DFT results

formula  space group  method  result
FrLi2I3  P-4m2  r²SCAN+rVV10  electric field gradient (EFG) Vzz at francium nuclei -5.83 ×10²¹ V/m²; η of the EFG at Fr 0.00; electric field gradient (EFG) Vzz at lithium nuclei 0.018 ×10²¹ V/m²; η of the EFG at Li 0.68; magnitude of e²qQ/h at the Li site 0.018 MHz; maximum lithium nuclear quadrupole resonance (NQR) frequency 0.010 MHz
ordered Sr0.25Ca0.75Ni2  R3m  r2SCAN meta-GGA  electric field gradient (EFG) Vzz at strontium nuclei -0.22 ×10²¹ V/m²; η of the EFG at Sr 0.00; magnitude of e²qQ/h at the Sr site 1.63 MHz; maximum strontium nuclear quadrupole resonance (NQR) frequency 0.272 MHz
La4RuSe3  P2/c  r²SCAN+rVV10  electric field gradient (EFG) Vzz at ruthenium nuclei -11.9 ×10²¹ V/m²; η of the EFG at Ru 0.00; magnitude of e²qQ/h at the Ru site 133 MHz; maximum ruthenium nuclear quadrupole resonance (NQR) frequency 39.9 MHz
BaSnO3 (barium stannate)  R-3  r2SCAN meta-GGA  electric field gradient (EFG) Vzz at barium nuclei 2.06 ×10²¹ V/m²; η of the EFG at Ba 0.00; magnitude of e²qQ/h at the Ba site 11.7 MHz; maximum barium nuclear quadrupole resonance (NQR) frequency 5.87 MHz; electric field gradient (EFG) Vzz at tin nuclei 0.58 ×10²¹ V/m²; η of the EFG at Sn 0.00
Sc2Ru5SnB2  P4/mbm  r2SCAN meta-GGA  electric field gradient (EFG) Vzz at scandium nuclei -2.07 ×10²¹ V/m²; η of the EFG at Sc 0.82; magnitude of e²qQ/h at the Sc site 11.0 MHz; maximum scandium nuclear quadrupole resonance (NQR) frequency 2.19 MHz; electric field gradient (EFG) Vzz at tin nuclei 11.2 ×10²¹ V/m²; η of the EFG at Sn 0.00
Mn2CoB2  P4/mbm  r2SCAN meta-GGA  electric field gradient (EFG) Vzz at manganese nuclei 1.30 ×10²¹ V/m²; η of the EFG at Mn 0.76; magnitude of e²qQ/h at the Mn site 10.4 MHz; maximum manganese nuclear quadrupole resonance (NQR) frequency 2.86 MHz; electric field gradient (EFG) Vzz at cobalt nuclei 1.09 ×10²¹ V/m²; η of the EFG at Co 0.00
BaEuMnS3  Cmcm  r²SCAN+rVV10  electric field gradient (EFG) Vzz at barium nuclei -3.05 ×10²¹ V/m²; η of the EFG at Ba 0.89; magnitude of e²qQ/h at the Ba site 17.4 MHz; maximum barium nuclear quadrupole resonance (NQR) frequency 9.77 MHz; electric field gradient (EFG) Vzz at europium nuclei 2.89 ×10²¹ V/m²; η of the EFG at Eu 0.21
TiNb2Ge2  P4/mbm  r2SCAN meta-GGA  electric field gradient (EFG) Vzz at titanium nuclei -1.29 ×10²¹ V/m²; η of the EFG at Ti 0.00; magnitude of e²qQ/h at the Ti site 7.68 MHz; maximum titanium nuclear quadrupole resonance (NQR) frequency 1.65 MHz; electric field gradient (EFG) Vzz at niobium nuclei 1.93 ×10²¹ V/m²; η of the EFG at Nb 0.94